HSE06 predicts that a neutral arsenic-site vacancy in As1 O2 Rb1 (Pbcm) (supercell size: 32 atoms) has a calculated largest energy gap near the Fermi level of 3.120 eV, a calculated energy separation between the highest filled and lowest empty states of 3.120 eV, a total spin moment per cell of 1 μB and a maximum atom-resolved spin moment of 0.399 μB.
r²SCAN+D3(BJ) predicts that the (001) surface of TaPt2 (Pnma) (4.3 Å film) has a surface energy of 2.59 J m⁻².
r²SCAN gives a (001) surface slab of La2 O1 Sn1 (roughly 9 angstroms thick, using the ordered phase's crystallographic axes, outermost lanthanum atoms replaced by lutetium) a calculated band-gap energy of 0.00 eV.
r²SCAN gives a neutral Nb vacancy (site 1 of 2) in Nb4GeC2Sb (P-6m2) (32-atom cell, from the pure elements) (remark: doubtful) a formation energy of 2.47 eV.
PBEsol gives Al6 Cu1 Ni3 Pt2 (Amm2) a density of electronic states g(E) within roughly 0.4 eV on either side of the Fermi level of 0.324 states/eV per atom.
HSE06 gives Cs2 F6 Hg1 (Fm-3m) a calculated band-gap energy of 0.00 eV.
HSE06 gives Ba3 Hf2 Mn1 O9 (P-3m1) a maximum atom-resolved spin moment of 2.940 μB.
LDA gives germanium at the palladium position in δ-Pd₂Al₃ (x_Ge = 8.33%) a density of electronic states g(E) within roughly 0.4 eV on either side of the Fermi level of 0.214 states/eV per atom.